* SiO2/Si(001):Sb_Si, interface site, rough model, 1.69 × 10¹⁴ atoms per square centimeter: HSE06 (remark: includes band bending; an idealized interface; this method failed its lab check) dopant-induced potential step at the SiO2/Si interface (positive when SiO2 bands rise relative to Si) -0.51 eV